## monoclinic NiPt5Se12 (nickel platinum selenide) [C2/m, no. 12]
r2SCAN+rVV10 results
energy of formation: -0.41 eV/atom

## tetragonal Sr-Mg-Zn-Ga compound SrMgZnGa2 [I-4m2, no. 119]
DFT-r2SCAN results
energy of formation: -0.39 eV/atom

## tetragonal Co-Ni-Zn compound CoNiZn6 [I4/mmm, no. 139]
DFT-r2SCAN results
energy of formation: -0.06 eV/atom

## tetragonal BaAg2Ta2O7 (barium silver tantalum oxide) [I4/mmm, no. 139]
DFT-r2SCAN results
energy of formation: -2.43 eV/atom

## Sr3Ir2Ga4 [C2/m]
DFT-r2SCAN results
energy of formation: -0.55 eV/atom

## monoclinic Rb2DyYTe4 (rubidium dysprosium yttrium telluride) [P2/m, no. 10]
r2SCAN+rVV10 results
energy of formation: -1.66 eV/atom

## tetragonal Pd-Pt-Ga compound Pd3Pt12Ga [P4/mmm, no. 123]
DFT-r2SCAN results
energy of formation: -0.13 eV/atom

## triclinic LaNiO2(O2) [P-1, no. 2]
r2SCAN+U results
energy of formation: -1.90 eV/atom

## monoclinic Mg3In2I8 (magnesium indium iodide) [C2/m, no. 12]
r2SCAN+rVV10 results
energy of formation: -0.94 eV/atom

## orthorhombic Y2HfS5 (yttrium hafnium sulfide) [Cmcm, no. 63]
r2SCAN+rVV10 results
energy of formation: -2.09 eV/atom

## CsAgNpSe3 [Cmcm]
r2SCAN+rVV10 results
energy of formation: -1.35 eV/atom

## Ba2AgSn2 [C2/m]
DFT-r2SCAN results
energy of formation: -0.65 eV/atom